compound, system, theory, remark, 0 K bond dissociation energy [eV]
gas-phase dissociation Ta(NtBu)Br → Ta(NtBu) + Br, -, ωB97M-V//ωB97X-D3(BJ), "not checked against measurements; includes a large, rough spin-orbit shift; a ground state's spin is unsure; spin-contaminated", 3.79
unimolecular gas-phase decomposition of RhCl2(NH2) to RhCl2 + NH2, -, r2SCAN-D4//ωB97X-D3(BJ), not checked against measurements; a ground state's spin is unsure, 2.31
reaction InF2I(g) → InFI(g) + F(g), -, B2GP-PLYP-D3(BJ)//ωB97X-D3(BJ), not checked against measurements, 4.34
the gas-phase dissociation TaCl3(NMe2) → TaCl3 + NMe2, -, B2GP-PLYP-D3(BJ)//ωB97X-D3(BJ), not checked against measurements; a ground state's spin is unsure, 3.95
the gas-phase dissociation TMDSO → CH3SiH(O)CH3 + SiHMe2, "parent molecule: 1,1,3,3-tetramethyldisiloxane", B2GP-PLYP-D3(BJ)//ωB97X-D3(BJ), not checked against measurements, 5.79
the gas-phase dissociation Al(vinyl) → Al + C2H3, -, PBE0-D3(BJ)//ωB97X-D3(BJ), not checked against measurements, 3.29
gas-phase dissociation SnCl4(PMe3) → SnCl3(PMe3) + Cl, -, B2GP-PLYP-D3(BJ)//ωB97X-D3(BJ), not checked against measurements, 3.32
reaction C2F3Cl(g) → CF2CCl(g) + F(g), parent molecule: chlorotrifluoroethylene, r2SCAN-D4//ωB97X-D3(BJ), not checked against measurements, 4.91
the gas-phase dissociation FeI(CO)2 → FeI(CO) + CO, -, PBE0-D3(BJ)//ωB97X-D3(BJ), not checked against measurements, 0.85
gas-phase dissociation CoCl2(PMe3) → CoCl2 + PMe3, -, B2GP-PLYP-D3(BJ)//ωB97X-D3(BJ), not checked against measurements, 1.37
the gas-phase dissociation NHtBu → NtBu + H, parent molecule: tert-butylaminyl radical, r2SCAN-D4//ωB97X-D3(BJ), not checked against measurements, 3.58
gas-phase dissociation CuCp(C2H4) → Cu(C2H4) + Cp, -, ωB97M-V//ωB97X-D3(BJ), not checked against measurements, 3.78
gas-phase dissociation SiCl2(OMe2) → SiCl(OMe2) + Cl, -, B2GP-PLYP-D3(BJ)//ωB97X-D3(BJ), not checked against measurements, 4.38
gas-phase dissociation SnEtCl2 → SnCl2 + C2H5, -, B2GP-PLYP-D3(BJ)//ωB97X-D3(BJ), not checked against measurements, 0.81
the gas-phase dissociation Ti(OEt)3 → Ti(OEt)2 + OEt, -, ωB97M-V//ωB97X-D3(BJ), not checked against measurements; a structure keeps a stray imaginary mode, 4.53
gas-phase dissociation SMe → H2CS + H, parent molecule: methanethiyl radical, CCSD(T)//ωB97X-D3(BJ), not checked against measurements, 2.17
gas-phase dissociation MoCl(OMe) → MoCl + OCH3, -, B2GP-PLYP-D3(BJ)//ωB97X-D3(BJ), not checked against measurements, 3.67
reaction MoH2F2(g) → MoH2F(g) + F(g), -, ωB97M-V//ωB97X-D3(BJ), not checked against measurements; a ground state's spin is unsure, 5.37
the gas-phase dissociation AlCl(OiPr) → AlCl + OiPr, -, ωB97M-V//ωB97X-D3(BJ), not checked against measurements, 2.66
gas-phase dissociation guan → CH3CHNC(N(CH3)2)NCH(CH3)2 + CH3, "parent molecule: the neutral radical of the N,N'-diisopropyl-2-dimethylamidoguanidinato ligand", r2SCAN-D4//ωB97X-D3(BJ), not checked against measurements, 0.88
gas-phase dissociation GaMe2(NC4H8) → GaMe2 + NC4H8, ligand: pyrrolidino, PBE0-D3(BJ)//ωB97X-D3(BJ), not checked against measurements, 3.21
reaction ZrF(OH)(g) → Zr(OH)(g) + F(g), -, r2SCAN-D4//ωB97X-D3(BJ), not checked against measurements; a ground state's spin is unsure, 6.87
gas-phase atomization of NCl to N + Cl, -, PBE0-D3(BJ)//ωB97X-D3(BJ), not checked against measurements, 3.00
reaction NbOF2(g) → NbOF(g) + F(g), -, B2GP-PLYP-D3(BJ)//ωB97X-D3(BJ), not checked against measurements, 6.39